Computed values

Task: estimate the HSE06 result for a FeGeTa(112̄0) slab in P6₃mc, #186 (6.1 Å film).
Answer: density of states within about 0.2 eV of the Fermi level 0.395 states/eV per atom, spin polarisation near the Fermi level -28.60 % and largest spin moment on one atom 3.097 μB

Q: What does LDA give for substitutional germanium on the gallium site (site 1 of 2) in Ga₄Mn₅Zn in P4/mmm, #123 (5% Ge)?
A: The density of states within about 0.4 eV of the Fermi level is 0.650 states/eV per atom, the spin polarisation near the Fermi level is -23.84 %, the net spin moment of the cell is 58.1 μB and the largest spin moment on one atom is 2.377 μB.

Q: What does r2SCAN+rVV10 give for CoGe₂NiPd₂ in P4̄m2, #115 (remark: doubtful: it includes the strain energy of another functional's geometry)?
A: The energy of mixing from PdNiGe and PdCoGe in the P4/nmm structure is -3.951 meV/atom.

Q: What does r2SCAN+D3(BJ) give for 1T-Se₂V in P3̄m1, #164?
A: The density of states within about 0.4 eV of the Fermi level is 0.589 states/eV per atom, the spin polarisation near the Fermi level is 79.22 % and the largest spin moment on one atom is 1.370 μB.

Task: estimate the r2SCAN result for BaAuSn in P-6m2 (remark: doubtful: it relaxed to a cell whose proportions differ from the given one's by over 8%).
Answer: bulk modulus 38 GPa

Task: estimate the optPBE-vdW result for substitutional cadmium on the magnesium site in As₂LaMgNi₂ in C2/m, #12 (1 in 4).
Answer: density of states within about 0.4 eV of the Fermi level 0.501 states/eV per atom

Q: What does BEEF-vdW give for a neutral antimony-on-titanium antisite defect (site 1 of 2) in C₂SbSiTi₄ in P6̄m2, #187 (32-atom cell, from the pure elements)?
A: The formation energy is 5.01 eV.

Task: estimate the PBEsol+SOC result for a CuNi₂Ru(112̄0) slab in P6̄m2, #187 (3.8 Å film).
Answer: work function 4.61 eV